Calculated properties

At the DFT (LDA) level, indium gallium phosphide (InGa2P3) (space group I-4m2) (+3% (001) biaxial strain) shows a calculated band gap of 0.83 eV. According to rev-vdW-DF2, ZrNbGe2Sb2 (space group P4mm) has a density of electronic states g(E) within roughly 0.2 eV on either side of the Fermi level of 0.315 states/eV per atom, a Hill shear modulus of 75.83 GPa, a modulus of elasticity (Hill average) of 183.3 GPa, an elastic stiffness c11 of 180.9 GPa, an elastic stiffness c12 of 68.71 GPa and an elastic stiffness c13 of 57.16 GPa. At the hybrid DFT (HSE06) level, Cd5S2Se2Te (space group R3m) shows a calculated band gap of 0.00 eV. At the PET-OMat-S (machine-learned potential) level, the Au-Cu-Zn-Al compound AuCuZnAl (space group F-43m) shows a ΔEf of -0.20 eV per atom. According to DFT (r2SCAN), SrCs2Ge2Se2S2 (space group C2/m) has a mean atomic volume of 31.5 Å³ per atom. According to hybrid DFT (HSE06), the Ta-Ir-Cu compound Ta3Ir4Cu (space group Pmmm) has a calculated band gap of 0.00 eV. According to DD-PBE0, Sr2AsPS6 (space group R3) has a calculated lowest direct band-gap energy E_dir of 3.544 eV. According to MACE-MPA-0 (machine-learned potential), Sn2HfGeO8 (space group P2/m) (remark: without LO-TO splitting) has a highest-frequency Γ mode without LO–TO splitting of 735 1/cm. According to DFT-PBEsol, MgLa2GeO6 (space group R-3) (at 15 GPa) has a lowest optical-branch frequency at the BZ center (negative for an imaginary mode) of 35.23 1/cm. According to DFT-PBEsol, chalcopyrite magnesium germanium phosphide (+1% (100) biaxial strain) (remark: without LO-TO splitting) has a highest-frequency Γ mode without LO–TO splitting of 376 1/cm. At the DFT-PBEsol level, C40 tantalum disilicide (space group P6422) shows a resistivity ρ at 300 K of 31.8 micro-ohm cm. Measurements on it find a resistivity of 46 μΩ cm. According to hybrid DFT (HSE06), Ni4Ga3Ge (space group P4/mmm) has a ΔEf of -0.36 eV per atom.